Computed values

crystal  case  theory  remark  transition-state energy (relative to the separated reactants) [eV]
bare TiN(100)  reaction Si2Cl6 → SiCl3* + SiCl3*, 1.16 nm² cell  RPBE//r²SCAN+rVV10  r2SCAN+rVV10 missed its lab check on barriers  0.13